First-principles data

Q: What does DSH give for LiRbS (P4₂/mmc, no. 131)?
A: The calculated E_gap is 3.6 eV.

Q: What does r²SCAN give for AlB₂P₃ (P3m1, no. 156) (uniaxial strain ε = +0.75% along [0001])?
A: The calculated E_gap is 0.4 eV.

Q: What does r2SCAN+D3(BJ) give for strontium thioaluminate (I422, no. 97) (+1.6% biaxial strain parallel to (110))?
A: The calculated E_gap is 4.3 eV.

Q: What does HSE06 give for TlPbTeBr (R3m, no. 160)?
A: The calculated E_gap is 1.5 eV.

Task: estimate the rSCAN result for ordered MgHf₀.₅Ti₀.₅O₃ (R3, no. 146).
Answer: calculated E_gap 4.0 eV

Task: estimate the PBEsol result for Ti₄Mo (I4/m, no. 87).
Answer: calculated E_gap 0.0 eV

Task: estimate the DD-PBE0 result for Cs₂NaAsCl₆ (Fm3̄m, no. 225).
Answer: calculated E_gap 5.1 eV

Task: estimate the PBEsol result for LaYPdZn (F4̄3m, no. 216).
Answer: calculated E_gap 0.0 eV

Task: estimate the PBEsol0 result for CsZn2BO3Cl2 (R32).
Answer: calculated E_gap 6.3 eV

Q: What does PBEsol give for Ag₃SO₄F (P4̄3m, no. 215)?
A: The calculated E_gap is 0.6 eV.

Q: What does HSE06 give for Sc5AlSb6 (R3)?
A: The calculated E_gap is 0.0 eV.

Q: What does LDA give for RbLi7O4 (P-43m)?
A: The calculated E_gap is 3.4 eV.

Q: What does LDA (VWN) give for AcHgO6I (P312)?
A: The calculated E_gap is 1.4 eV.

Task: estimate the HISS result for W₂ZnO₄ (Fd3̄m, no. 227) (-2.25% biaxial strain parallel to (111)).
Answer: calculated E_gap 0.0 eV

Q: What does PBEsol+SOC give for Cs₂TiF₄Cl₂ (C2/m, no. 12)?
A: The calculated E_gap is 3.4 eV.

Task: estimate the HSE06 result for In₄BNP₄ (R3m, no. 160) (in the unit cell of Ga₄BNP₄) (remark: doubtful).
Answer: calculated E_gap 0.2 eV